Computed values

- NiCo2Si6(100) [Immm], 7.6 Å slab: BLYP density of states within about 0.2 eV of the Fermi level 0.542 states/eV per atom
- PdAs2 [Pa-3], (001) surface, 9.0 Å film: DFT (r2SCAN) density of states within about 0.2 eV of the Fermi level 0.473 states/eV per atom